First-principles data

Within r²SCAN+rVV10, the reaction C4H10O3P* + H2O → BuPO3H2 + OH* at a full inhibitor layer of butylphosphonic acid (bound by BuPO3H2 + OH* → PC4H10O3* + H2O; 3.3 per nm²) on non-crystalline HfO2 with 6.7 surface OH groups per square nanometer (1.19 nm² cell) (remark: this method missed its lab check on layers' densities and losses; includes a rearrangement of the surface; one patch of a glass that a learned potential made; the saddle may be that of another motion) is found to have a reaction barrier from the adsorbed state of 0.91 eV. anatase TiO2 with 1 La for Ti and 1 P for Ti in 8 formula units (lowest arrangement found, stress-free, space group P1, the ideal anatase cell's axes a ≤ b) was studied in PBEsol on r²SCAN+rVV10 geometries (remark: this method missed its lab check; the anatase cell is probably only metastable; the anatase cell is partly reconstructed), where its optical dielectric constant ε_opt (E ∥ a) equals 5.46, its bb component of the electronic dielectric tensor equals 4.79 and its optical dielectric constant along the c axis equals 4.77. Within ωB97X-D3(BJ), gaseous SiEtCl2⁻ (singlet, anion of: dichloro(ethyl)silicon) is found to have a r(Si-C) (center to ligand) of 1.930 angstrom, a r(Si-Cl) (center to ligand) of 2.218 angstrom, a bond angle ∠(C–Si–Cl) of 97 deg and a θ(Cl–Si–Cl) of 98 deg. Within ωB97X-D3(BJ), gaseous MoCpBr⁺ (quartet, cation of: bromo(cyclopentadienyl)molybdenum) is found to have a ZPE of 2.354 eV. polar Pca2₁ Hf0.5Zr0.5O2 containing Y on 6.25% of cation sites together with compensating O-site vacancies on 1.56% of O sites ((111) film at +1% biaxial strain, one quasi-random Hf15Zr15Y2O63 cell) was studied in r²SCAN (remark: not checked against measurements), where its computed band-gap energy (counting any defect levels) equals 3.88 eV. an isolated neutral Cu–Pb atom pair (lowest electronic state found) was studied in scalar-relativistic r²SCAN, where its relative energy E_rel of the second-lowest vs. the lowest electronic configuration found at 1.6 Å equals 0.01 eV, its relative energy E_rel of the second-lowest vs. the lowest electronic configuration found at 1.8 Å equals 0.51 eV, its relative energy E_rel of the second-lowest vs. the lowest electronic configuration found at 2 Å equals 0.80 eV and its relative energy E_rel of the second-lowest vs. the lowest electronic configuration found at 2.2 Å equals 0.95 eV. A vacancy of Hf in HfSiO4 in I41/amd (in its lowest form at each charge) was studied in DD-r²SCAN (remark: not checked against measurements), where its trap level E_t − E_v (2-/0) equals 2.42 eV, its pressure coefficient of ε(0/-2) − E_V equals 13 meV/GPa and its pressure coefficient of E_C − ε(0/-2) equals 11 meV/GPa. RuCp2 adsorbed on bare In0.5Ga0.5As(110) (coverage 0.69 per nm², intact) was studied in r²SCAN+rVV10 (remark: the alloy is an ordered stand-in), where its surface deformation energy equals 0.05 eV, its ΔE_def of the adsorbate equals 0.02 eV, its adsorbate-surface interaction energy relative to the deformed fragments equals -0.85 eV and its ΔE_c,nl on adsorption (nonlocal dispersion term) equals -0.45 eV.